DFT results

Within hybrid DFT (HSE06), a defect pair of the Ga vacancy and a S atom occupying a N lattice site (VGa–SN) in GaN (charge 0, spin 1, about C1 symmetry, nucleus: Ga with 4 N at 1.92 to 1.95 Å, 1.93 Å from the atom with the most spin) is found to have a CQ(⁶⁹Ga) of 12.1 MHz, a nuclear quadrupole coupling asymmetry η of 0.70, a site spin magnetisation (Voronoi-cell integration) of -0.004 electrons, a s-projected spin magnetization within the atom's PAW sphere of -0.006 electrons, an atomic p spin population ρp (PAW sphere) of -0.011 electrons and an atomic d spin population ρd (PAW sphere) of 0.009 electrons.